First-principles data

According to DFT-r2SCAN, Mg4TeS3 (space group Amm2) (remark: doubtful: the cell and its end members may not have kept one structure) has a ΔH_mix relative to MgTe (P42/mnm) and MgS (P42/mnm) of 40.02 meV/atom.
According to PET-MAD-S 1.6+D3(BJ) (machine-learned potential), Mg2TeS (space group Cmmm) (remark: doubtful: the cell and its end members may not have kept one structure) has a ΔH_mix relative to MgTe (P42/mnm) and MgS (P42/mnm) of 24.05 meV/atom.